Computed values

Task: estimate the rev-vdW-DF2 result for the reaction AlH2(Me-amd)* → AlH(Me-amd)* + H* on Al/Cu-terminated η2-CuAl(001) (axes b < c < a) (Me-amd: N,N'-dimethylacetamidinate) (remark: the barrier may be too low, as DFT didn't follow the whole path).
Answer: Al-H distance in the transition state (breaking bond) 2.84 Å, magnitude of the transition state's imaginary frequency (rigid slab) 298 cm-1, net Bader charge on the adsorbate in the transition state -1.44 e and zero-point correction to the forward barrier -0.07 eV